Calculated properties

r²SCAN+U shifted to the HSE06 gap predicts that BiMnNbO₅ (space group #2) has an onset of direct absorption at 1 per μm of 3.78 eV, a theoretical onset above band gap of 0.05 eV, an onset of direct absorption at 10 per μm of 4.27 eV, a direct absorption at 589 nm of 0.00 per μm and an efficiency of an ideal solar cell 0.5 μm thick by direct absorption of 0.3 %.